Crystal & Symmetry & Functional & Longest F bond length in the first coordination shell [angstrom] \\
\hline
C28H12F4N4O2S2 & P-1 & HSE06+D3 & 1.329 \\